Simulation summary

When Ir$_6$CrTi in P$\bar{6}$m2 is calculated with PBEsol+DMFT, the highest long-lived on-site d-electron moment in the paramagnetic (PM) phase is 0.325 μB and the largest instantaneous d-shell magnetic moment is 2.072 μB.